Computed values

With r²SCAN, we obtain for FeGaSi in Fddd a G of 63 GPa and a Young modulus of 164 GPa.
With r²SCAN, we obtain for Fe3Pd13 in Amm2, no. 38 a G of 60 GPa and a Young modulus of 163 GPa.